When Li2TaNbO6 [C2/m] (-2.4% uniaxial strain along [100]) is calculated with GGA-PBEsol, the strain energy per atom is 4.093 meV per atom and the uniaxial normal stress (compression negative) is -4.226 GPa. When orthorhombic hafnium(IV) silicate (HfSiO4) [Ima2, #46] (+1% strain along [100], no Poisson relaxation) is calculated with GGA-PBE, the strain energy per atom is 0.700 meV per atom and the uniaxial normal stress (compression negative) is 1.075 GPa. We ran r²SCAN+D3(BJ) on monoclinic Ga8S3Se5 [Cm, #8] (-3.6% (100) biaxial strain) (remark: doubtful) and found that its strain energy per atom is 28.23 meV per atom. We ran GFN1-xTB (tight binding) on hexagonal gallium mononitride (-3% (11-20) biaxial strain) and found that its strain energy per atom is 15.20 meV per atom and its mean in-plane normal stress in the tension-positive convention is -6.423 GPa. When an atomically thin sheet of dibismuth tritelluride (Bi2Te3) (biaxial strain ε_∥ = +2%) is calculated with PET-OMat-S+D3(BJ) (machine-learned potential), the strain energy per atom is 4.877 meV per atom and the average in-plane stress (tensile positive) is 1.161 N/m. When tetragonal Si3Sn [P-4m2, #115] (+3.6% [001]/[100] shear strain) is calculated with GFN1-xTB (tight binding), the strain energy per atom is 3.774 meV per atom and the shearing stress (τ) is 1.394 GPa. When hexagonal LaNi2Zn [P6_3/mmc, #194] (-2.4% (0001) biaxial strain) is calculated with MACE-MPA-0 (machine-learned potential), the strain energy per atom is 9.885 meV per atom and the mean in-plane normal stress in the tension-positive convention is -4.114 GPa. We ran PET-OMAD-S (machine-learned potential) on trigonal Au3Bi3In2Sn [P3m1, #156] (+3% (0001) biaxial strain) and found that its strain energy per atom is 4.130 meV per atom and its mean in-plane normal stress in the tension-positive convention is 0.781 GPa. When an atomically thin sheet of In8SSe5Te2 (in-plane uniaxial ε = +3%, ⊥ shortest lattice translation) is calculated with MACE-MPA-0 (machine-learned potential), the strain energy per atom is 4.534 meV per atom and the uniaxial stress (tension positive) is 1.294 N/m. When rhombohedral MoW6 [R-3, #148] (+3% (0001) biaxial strain) is calculated with MACE-MPA-0 (machine-learned potential), the strain energy per atom is 43.57 meV per atom and the mean in-plane normal stress in the tension-positive convention is 13.84 GPa. When monoclinic Au2P3 [C2/m, #12] (+4.5% strain along [001], no Poisson relaxation) is calculated with r²SCAN, the strain energy per atom is 14.74 meV per atom and the uniaxial normal stress (compression negative) is 5.363 GPa. When orthorhombic Ba2O9SrTi3 [Pmm2, #25] (-1% axial strain in the [100] direction) is calculated with GGA-PBE, the strain energy per atom is 0.769 meV per atom and the uniaxial normal stress (compression negative) is -1.878 GPa.